formula	symmetry	theory	result
TlVO₂F₂	Ama2	HSE	computed smallest valence-to-conduction band separation at the same k-point 3.03 eV; computed Eg^SOC 2.80 eV
HgAlF₄	C2/m	HSE	formation enthalpy -2.90 eV atom⁻¹